Simulation summary

Task: estimate the rev-vdW-DF2//r2SCAN+rVV10 result for an inhibitor layer of trimethoxy(propyl)silane (bound by Si(nPr)(OMe)3 + H* → SiC5H13O2* + CH4O) on non-crystalline TiO2 with 4.1 surface OH groups per square nanometer (1.46 nm² cell) (remark: r2SCAN+rVV10 missed its lab check on layers' densities and losses; one patch of a glass that a learned potential made; sensitive to the site).
Answer: saturation coverage (until sites run out or further molecules gain over 0.9 eV less than the first) 2.7 molecules per nm²

Q: What does rev-vdW-DF2//r2SCAN+rVV10 give for an inhibitor layer of FC6H4NH2 (bound by FC6H4NH2 + OH* → C6H5NF* + H2O) on non-crystalline HfO2 with 6.7 surface OH groups per square nanometer (1.19 nm² cell) (remark: r2SCAN+rVV10 missed its lab check on layers' densities and losses; one patch of a glass that a learned potential made)?
A: The saturation coverage (until sites run out or further molecules gain over 0.5 eV less than the first) is 4.2 molecules per nm².

Q: What does r2SCAN+rVV10 give for an inhibitor layer of (tert-butyl)(dimethylamino)dimethylsilane (bound by SiMe2(tBu)(NMe2) → SiC8H20N* + ½ H2) on Ru (0001), bare (1.57 nm² cell) (remark: this method missed its lab check on layers' densities and losses)?
A: The saturation coverage (until sites run out or further molecules gain over 1.1 eV less than the first) is 1.9 molecules per nm².

Task: estimate the optB88-vdW//r2SCAN+rVV10 result for an inhibitor layer of benzenethiol (bound by PhSH → C6H5S* + ½ H2) on Mo (110), bare (1.54 nm² cell) (remark: r2SCAN+rVV10 missed its lab check on layers' densities and losses).
Answer: saturation coverage (until sites run out or further molecules gain over 2.0 eV less than the first) 2.0 molecules per nm²